Simulation summary

Within PBEsol, Ce on Al's site in wurtzite AlN [P63mc] (neutral, 1 unpaired electron) is found to have an interatomic separation r(Ce-N) for the 3 N atoms closest to Ce of 2.19 angstrom and a distance between Ce and its 4th closest N neighbour of 2.27 angstrom.